MACE-MPA-0 (machine-learned potential) gives tetragonal TaVSe5 (tantalum vanadium selenide) (space group I4mm) an average volume per atom of 37.4 Å^3/atom. r2SCAN+rVV10 gives a nanosheet of As3Bi2Br3Ga2 (remark: doubtful) an ionization potential (IP) of 5.89 eV. GLLB-SC predicts that a nanosheet of MoS2 (molybdenum disulfide) (ΔL/L0 = +1.6% along the in-plane direction orthogonal to a shortest lattice vector, other dimensions clamped) has a calculated band-gap energy of 2.33 eV. In the lab, HgS (cinnabar, P3121) shows a longitudinal speed of sound of 2.4 km/s and a transverse speed of sound of 1.27 km/s. In the lab, HgS (phase not stated) shows a Debye temperature of 152 K (calorimetric, extrapolated to 0 K). DFT (PBE) gives β-mercury sulfide a polycrystalline P-wave velocity of 3.156 km/s, an isotropic aggregate VS of 1.467 km/s and a Debye temperature derived from elastic moduli of 163.8 K.